At the ωB97X-D3(BJ) level, gaseous LuMe⁺ (doublet, cation of: methyllutetium) shows a ZPVE of 0.908 eV, a lowest harmonic wavenumber ν̃_min of 414 cm⁻¹ and a largest harmonic wavenumber of 3104 cm⁻¹.